[PBEsol ΔSCF on r²SCAN+rVV10 geometries] hydroxylated monoclinic HfO2 (-111) facet with 2.3 terminal OH and 2.3 μ-OH groups per nm², C atom (in C4H12N2Sb; bonded to 3 H and N; 1.2 Å above the adsorbate-free surface's top heavy atom) of the adsorbed product of the step O-H* + Sb(NMe2)3 → O-Sb(NMe2)2* + HNMe2, coverage 0.76 per nm² (remark: its lab check passed, but had no case like this; the product may have lower forms; less sure, as electrons probably drifted into a level that the hole pulls down): EB(C 1s) (adsorbate-free surface E_vac = 0, calibrated to one experimental line) = 290.32 eV